{"compound": "thermal atomic layer deposition of iridium on the Ir(111) surface from Ir(Me-amd)(CO)₂ and Zn(C₂H₅)₂", "system": "doses: 10 Pa for 2 s then 100 Pa for 10 s, with 5 s purges, Me-amd: N,N'-dimethylacetamidinate", "method": "a mean-field microkinetic model on optB88-vdW//rev-vdW-DF2 (worse than guessing on published processes)", "remark": "this model missed its lab check; the model has no sink for the precursor's carbon, so any that stays limits growth; no growth of Ir, with solid C favoured; that may be false, as this functional puts deposition too far uphill; not yet steady", "net growth per cycle (GPC) of Ir at 200 °C [atoms/nm²]": 0.038}